Computed values

* initially clean bixbyite In2O3(111) after adsorption of 3.4 HF/nm², 1.78 nm² surface cell: r2SCAN+rVV10 (remark: a rebuilt layer, which a real surface needn't reach; from a provisional projection) mean F-In ICOHP (added F bonded to 2 In) -3.02 eV, mean F-In bond order ICOBI (added F bonded to 2 In) 0.30
* one Ne atom on pristine 2D SiO2 (freestanding hexagonal bilayer), physisorbed: HSE06-D3(BJ) on r2SCAN+rVV10 geometries calculated gap between the filled and empty levels at Γ (in a periodic sheet of 84 atoms) 7.34 eV